Simulation summary

We ran transition-state theory on r²SCAN+rVV10 (no better than guessing on published processes) on the initial uptake of MoCl5 after the inhibitor 3-hexyne (100 Pa; a full layer wherever it stays) on bare molybdenum(110) versus amorphous Ta₂O₅, OH coverage 4.7 nm⁻² (partial pressure of the precursor: 10 Pa) (remark: this method missed its lab check on sticking probabilities; first steps on ideal surfaces, not a film's selectivity; one patch of a glass that a learned potential made; the limits are for a further step that takes 1 s or no time; the slab has a lower form; this approach missed its lab check on selectivity; uptake on Mo(110) is rough; uptake on Ta2O5 may be too high) and found that its minimum log10 ratio of the uptake rate on Mo(110) to that on Ta₂O₅ at 400 °C is -2.4, its minimum log10 ratio of the uptake rate on Mo(110) to that on Ta₂O₅ at 550 °C is -5.2, its upper end of the range of log10(rate on Mo(110) / rate on Ta₂O₅) for uptake at 400 °C is 0.0 and its upper end of the range of log10(rate on Mo(110) / rate on Ta₂O₅) for uptake at 550 °C is 0.0.